Simulation summary

- Gd2Zr2O7 pyrochlore, gap: HSE06, wavelength: 589, thickness: 500: r²SCAN with independent particles and HSE06's gap, at long wavelengths zero-frequency IPA refractive index n(0) 2.046, zero-frequency birefringence at the independent-particle level 0.000
- Mg5Se4S (I-4m2): HSEsol (remark: without LO-TO splitting) top zone-centre optical mode 369 cm-1
- ReNi2(001) (Immm), no spin: r²SCAN vacuum work function 5.14 eV
- NbWB2 (Amm2): r²SCAN width of the hyperbolic energy window 0.00 eV, chroma 4, lightness in CIE L*a*b* colour space 77, a* (+ red, − green) 2, CIELAB b* 4, minimum plasma energy over polarizations 5.53 eV